Formula  Case  Method  Remark  Result
surface reaction cyclo[CH2CH2CH2CHCH]* → cyclo[CH2CH2CHCHCH]* + H* over the Si-terminated (111) plane of CoSi2  -  r2SCAN+rVV10//rev-vdW-DF2  the same calculation in rev-vdW-DF2 missed its lab check  activation barrier from the adsorbed reactant 0.89 eV; energy of the transition state relative to the gas-phase reactant -0.18 eV
HfCp(NMe2)3 adsorbed on α-cristobalite SiO2(101) with 4.9 Si-CH3 per nm²  adsorbed without dissociation, 0.61/nm²  HSE06-D3//r2SCAN+rVV10  not checked against measurements  adsorption energy (negative if bound) -0.71 eV